Crystal  Space group  Method  Remark  Result
Zr₈NbPb₃C₆  P6₃/mcm  DFT (r2SCAN)  -  energy above competing phases 26 meV/atom; cohesive energy 6.72 eV/atom; states at Fermi level 0.23 per eV per atom
BaPoO₃  R3c  DFT (r2SCAN)  -  energy above competing phases -45 meV/atom
HfPt3In5  P3m1  DFT (r2SCAN)  -  energy above competing phases 7 meV/atom; states at Fermi level 0.41 per eV per atom
Cu₂ZnMnIn₂O₆  Pm  r2SCAN+U  -  energy above competing phases 35 meV/atom
Ho₂CrO₅  Pnma  r2SCAN+U  -  energy above competing phases 22 meV/atom
Ba₃Nb₂Re₂O₁₂  Pn3̄m  hybrid DFT (HSE06)  with spin-orbit coupling  energy above competing phases 51 meV/atom
Nb₂CoC₂  I4/mmm  DFT (r2SCAN)  -  energy above competing phases 22 meV/atom; states at Fermi level 0.27 per eV per atom
KLiO₂  Cmme  DFT (r2SCAN)  -  energy above competing phases 50 meV/atom
SnMo₃SiN₅  P3̄  r2SCAN+rVV10  -  energy above competing phases 39 meV/atom; cohesive energy 5.76 eV/atom; states at Fermi level 0.09 per eV per atom
Sr₄FeCu₂ZnGe₄  P3m1  DFT (r2SCAN)  -  energy above competing phases 68 meV/atom; states at Fermi level 0.31 per eV per atom
anatase-type ZrO₂  -  DFT (r2SCAN)  -  energy above competing phases 48 meV/atom
LaSi₃As₅  P2₁  r2SCAN+rVV10  -  energy above competing phases 52 meV/atom
CsSeO₂F  Pnma  DFT (r2SCAN)  -  energy above competing phases -39 meV/atom
YIn₄N₅  Cmc2₁  DFT (r2SCAN)  -  energy above competing phases 55 meV/atom
Co₆NiPt  Fm3̄m  DFT (r2SCAN)  -  energy above competing phases 49 meV/atom; states at Fermi level 0.69 per eV per atom
Na₃Cu₃O₄  C2/m  r2SCAN+U  -  energy above competing phases 33 meV/atom
VMoCoAgZnSi  P-1  DFT (r2SCAN)  -  energy above competing phases 103 meV/atom
WCu₃  P1̄  DFT (r2SCAN)  -  energy above competing phases 47 meV/atom; cohesive energy 4.87 eV/atom
Mg10Mn2V3O15  Cm  r2SCAN+U  -  energy above competing phases 30 meV/atom
La₃Y₂Si₅  Cmcm  DFT (r2SCAN)  -  energy above competing phases 9 meV/atom; states at Fermi level 0.61 per eV per atom
ScTaO3S  P-1  r2SCAN+rVV10  -  energy above competing phases 61 meV/atom
Ca2NiPdNH  Pmmm  DFT (r2SCAN)  -  energy above competing phases 39 meV/atom
Ni₃TiO₅  R3̄m  r2SCAN+U  -  energy above competing phases 19 meV/atom
Mg5O3  P-3m1  DFT (r2SCAN)  -  energy above competing phases 25 meV/atom